| formula | case | functional | calculated band gap [eV] | observed |
|---|---|---|---|---|
| rock-salt ScN | - | DFT-r2SCAN | 0.3 | band gap = 0.9 eV |
| LiTiO₂ | slab cut parallel to the (001) plane, about 8 Å thick, with In for the outermost Ti | DFT-r2SCAN | 0.0 | - |